Computed values

crystal & symmetry & case & method & remark & result \\
\hline
Nb$_{3}$MoS$_{7}$Se & R3m & neutral S-site vacancy (site 7 of 7), 36-atom host supercell & r2SCAN+rVV10 & - & D(E) averaged from about 0.4 eV below to about 0.4 eV above E$_{F}$ 0.486 states/eV per atom \\
wurtzite GaAs & P63mc & Au substituting for Ga, 1 in 18 & PBEsol & - & theoretical electronic gap between occupied and empty levels 0.000 eV \\
Ca$_{5}$PdAu$_{4}$ & P4/mmm & (110) surface, 10.0-Å-thick slab & LDA & - & theoretical E$_{gap}$ 0.0 eV \\
elpasolite-type K$_{2}$LiFeF$_{6}$ & Fm$\bar{3}$m & O incorporated on the F sublattice, 1 in every 24 substituted & r2SCAN-L & doubtful: it includes the strain energy of another functional's geometry & energy of substitution 2.4 eV \\
ZnGaNO & Pmc21 & - & LDA & doubtful: it includes the strain energy of another functional's geometry & ΔH$_{f}$ -1.2 eV atom⁻¹ \\
V$_{6}$MnCo & P4/mmm & neutral H interstitial, 32-atom host supercell & PBEsol & - & D(E) averaged from about 0.4 eV below to about 0.4 eV above E$_{F}$ 0.842 states/eV per atom \\
TiNi5Cu2 & I4/mmm & (100) surface, 3.6 Å film & PBEsol & - & E$_{surf}$ 2.4 J/m2 \\
Sn$_{5}$Se$_{6}$ & C2/m & (010) surface, 18.4-Å-thick slab & HSE06 & doubtful: it includes the strain energy of another functional's geometry & E$_{surf}$ 0.3 J/m2 \\